Computed values

1. 4H-SiC in P63mc, vacancy of C, 4H polytype, charge +1, spin 1/2, on the quasi-cubic site of C, about Cs symmetry, nucleus: Si with 4 C at 1.88 to 1.90 Å, 3.03 Å from the atom with the most spin, mean of 2 alike: r2SCAN on HSE06 geometries net spin on the atom (in its Voronoi cell) 0.011 electrons
2. diamond cubic silicon in Fd-3m, Au_Si center, charge 0, spin 1/2, about C1 symmetry, nucleus: Si with 3 Si at 2.33 to 2.36 Å and 1 Au at 2.44 Å, with the most spin: PBEsol on HSE06 geometries (remark: not the lowest state that a search found; the ground state is unsure) net spin on the atom (in its Voronoi cell) 0.157 electrons